Calculated properties

1. Al2ZnAg2 (space group C2/c, no. 15): r²SCAN heat of formation 0.00 eV per atom
2. AgNbMoO6 (space group P-31c): r²SCAN heat of formation -2.02 eV per atom
3. Ba6Sb2I3Cl (space group C2/m, no. 12): r²SCAN+rVV10 heat of formation -1.74 eV per atom
4. CoRbC4O4 (space group C2/c, no. 15): r²SCAN heat of formation -0.89 eV per atom
5. Ga8MnZr2 (space group P4/mmm, no. 123): r²SCAN heat of formation -0.39 eV per atom
6. Ga2Au2ZrCa (space group P-6m2, no. 187): r²SCAN heat of formation -0.75 eV per atom
7. InNbTi2 (space group P4/mmm, no. 123): r²SCAN heat of formation -0.20 eV per atom
8. Ga2RhY2 (space group C2/m, no. 12): r²SCAN heat of formation -0.85 eV per atom
9. He (space group Fm-3m): r²SCAN+rVV10 heat of formation 0.00 eV per atom
10. Ga5Pt11 (space group P2/m, no. 10): r²SCAN heat of formation -0.54 eV per atom
11. MgK2SiO4 (space group Pca21, no. 29): r²SCAN heat of formation -2.67 eV per atom
12. Pa3Na4O10 (space group I4/mmm, no. 139): r²SCAN heat of formation -2.92 eV per atom
13. BaLa5Te6 (space group C2/m): r²SCAN+rVV10 heat of formation -1.86 eV per atom
14. Ti3CrLa3O12 (space group P1, no. 1): r²SCAN+U heat of formation -3.45 eV per atom
15. Rb2Sc2NpS6 (space group C2/m): r²SCAN+rVV10 heat of formation -1.99 eV per atom
16. Rb6BrCl2F3 (space group C2/m): r²SCAN+rVV10 heat of formation -2.51 eV per atom
17. ScHfZr2P4 (space group P2/m): r²SCAN heat of formation -1.54 eV per atom
18. IrRh2Ba8 (space group C2/m, no. 12): r²SCAN+rVV10 heat of formation -0.15 eV per atom
19. Cr8Ta3Si8 (space group Pnma, no. 62): r²SCAN heat of formation -0.35 eV per atom
20. TbRbS2 (space group R-3m, no. 166): r²SCAN+rVV10 heat of formation -2.18 eV per atom
21. Ag2PoI4 (space group I4/m, no. 87): r²SCAN+rVV10 heat of formation -0.23 eV per atom
22. C9H8Cl3NO2 (space group P-1): r²SCAN+rVV10 heat of formation -0.30 eV per atom
23. PdRh2CaB (space group P4/mmm, no. 123): r²SCAN heat of formation -0.53 eV per atom
24. Al2Ir2FeMnV2 (space group P-4m2, no. 115): r²SCAN heat of formation -0.58 eV per atom
25. WV2Ta3 (space group Cmmm, no. 65): r²SCAN heat of formation -0.04 eV per atom
26. Zr4RuCu (space group Cmmm): r²SCAN heat of formation -0.28 eV per atom
27. Ga2PtBa (space group Cmcm, no. 63): r²SCAN heat of formation -0.79 eV per atom
28. Al2CrMoB2 (space group Amm2, no. 38): r²SCAN heat of formation -0.38 eV per atom
29. Ca4PuSe5 (space group I4/mmm): r²SCAN+rVV10 heat of formation -2.23 eV per atom
30. RhTiZrHf (space group Imm2, no. 44): r²SCAN heat of formation -0.44 eV per atom
31. In2PtSr8 (space group C2/m, no. 12): r²SCAN heat of formation -0.39 eV per atom
32. Ag2CsBr2F (space group P21/m, no. 11): r²SCAN+rVV10 heat of formation -1.23 eV per atom